Calculated properties

Task: estimate the r2SCAN result for TiMoN2 [Imm2] (-0.8% biaxial strain in the (001) plane).
Answer: longest distance from Ti to its first shell of neighbours 2.167 Å and strain normal to the (001) plane 0.368 %